dissociation of adsorbed HfNBr2 into adsorbed HfNBr and Br on the Hf/N-terminated HfN(100) surface
functional: harmonic transition-state theory on RPBE//rev-vdW-DF2
remark: the program warned about an electronic state
log₁₀ of the forward rate constant k_f (s⁻¹) at 200 °C: 3.4
log₁₀ of the forward rate constant k_f (s⁻¹) at 300 °C: 5.1
log₁₀ of the forward rate constant k_f (s⁻¹) at 400 °C: 6.2
log10 of the reverse reaction rate per site in s⁻¹ at unit coverages and 300 °C: 6.5

gas-phase DEA reaction RuCl2(OH) + e⁻ → RuCl(OH) + Cl⁻
functional: r2SCAN-D4//ωB97X-D3(BJ)
remark: not checked against measurements; a ground state's spin is unsure
0 K thermochemical limit for the reaction: -0.55 eV

hydroxylated α-Al2O3(0001), with 15.3 bridging OH per nm², F atom (bonded to Zr) of intact adsorbed ZrF4, coverage 0.73 per nm²
functional: r2SCAN+rVV10
bond distance R(F–Zr): 1.92 angstrom
vertical offset Δz from the highest non-H atom of the pre-adsorption surface: 3.8 angstrom

amorphous indium gallium magnesium oxide with In:Ga:Mg = 1:1:1
functional: DFT-r2SCAN
remark: a learned potential made the glass; not checked against measurements
percentage of 4-coordinated In: 4 %
percentage of 5-coordinated In: 52 %
percentage of 6-coordinated In: 43 %
percentage of 7-coordinated In: 1 %

a-InGaZnO (In:Ga:Zn = 4:2:3), O atom (bonded to 2 In and 2 Zn; 3.61 Å from the defect) at interstitial H (charge +1; as a hydroxyl; nearest metals Zn at 2.5 Å, Zn at 2.7 Å, Zn at 2.8 Å, In at 2.9 Å and Ga at 3.6 Å)
functional: LAK on r2SCAN geometries
remark: such values missed their lab check; a learned potential made the glass
nuclear quadrupole coupling constant C_Q of ¹⁷O: -2.70 MHz

a-InGaZnO (In:Ga:Zn = 2:1:1), Zn atom (bonded to 4 O; 3.30 Å from the defect) at an O vacancy holding two H (charge 0; as two H on metals; the missing O was bonded to 1 In, 1 Ga and 2 Zn; nearest metals In at 1.9 Å, Ga at 2.0 Å, Zn at 2.1 Å, Zn at 2.2 Å and Zn at 3.6 Å)
functional: HSE06 on r2SCAN geometries
remark: such values missed their lab check; a learned potential made the glass
zinc-67 quadrupolar coupling C_Q: 18.1 MHz

a-InGaZnO (In:Ga:Zn = 2:3:1), O atom (bonded to 2 In and 2 Ga at 1.97 to 2.22 Å), defect-free, melt-quenched sample 2
functional: DFT-r2SCAN
remark: such values missed their lab check; a learned potential made the glass; the sign means little, as η is near 1
nuclear quadrupole coupling constant C_Q of ¹⁷O: -2.28 MHz
EFG asymmetry parameter η: 0.90

rutile TiO2 with 1 Al for Ti and 1 interstitial H in 16 formula units, lowest arrangement found, stress-free, space group P1, the ideal rutile cell's axes a ≤ b
functional: r2SCAN+rVV10
remark: not checked against measurements; the rutile cell can't hold a distortion that may lower it; the cell is polar, so this may be a frozen ferroelectric's response; undoped rutile TiO2 comes out much too soft; includes local shifts around the defects
ionic polarization P_ion (nominal charges): 6.0 μC/cm2

NbC (space group No. 225), vacancy-mediated tungsten diffusion, substitutional on the Nb site, paired with a Nb vacancy, chemical potentials limited by the elemental phases or spontaneous vacancy formation, competing compounds neglected
functional: optB86b-vdW on r2SCAN geometries
remark: the same calculation in r2SCAN missed its lab check; diffusion in real samples may be far faster
diffusion activation energy at the equilibrium vacancy concentration under Nb-rich conditions: 8.13 eV
diffusion activation energy at the equilibrium vacancy concentration under C-rich conditions: 8.01 eV

high-Σ asymmetric grain boundary in fcc Rh (Σ75, 52.2°, planes (3 -4 0)/(2 -11 10)) with interstitial O, site at rank 20 of 164 in descending stability according to a machine-learned interatomic potential, solute atoms per area 0.92 nm⁻²
functional: LAK + Landauer transport
remark: the same calculation in r2SCAN missed its lab check on pure metals' clean boundaries; the solute changed the boundary's structure
ΔRA relative to the clean boundary: 0.009 fΩ m²
Sharvin-corrected specific resistance: 0.412 fΩ m²
1 − T̄ for electrons incident from the (3 -4 0) grain (T̄ = mean transmission probability): 49.3 %
1 − T̄ for electrons incident from the (2 -11 10) grain (T̄ = mean transmission probability): 48.9 %
ballistic Landauer conductance per unit area: 1.192 ×10¹⁵ S/m²

YNi2Si2 (space group No. 139)
functional: DFT-r2SCAN
remark: not checked against measurements
a-axis Drude plasma energy squared: 21.2 eV²
c-axis Drude plasma energy squared: 34.9 eV²

Ta (space group No. 229), oxygen interstitial (O_i), most favorable site, O 6-fold coordinated to Ta, μ_O referenced to H2O consumed and H2 formed
functional: r2SCAN+rVV10 on rescaled r2SCAN geometries
remark: the same calculation in r2SCAN missed its lab check on heats of solution
solution energy without ZPE correction: -1.80 eV
heat of solution with the ZPE correction calculated in r2SCAN: -2.02 eV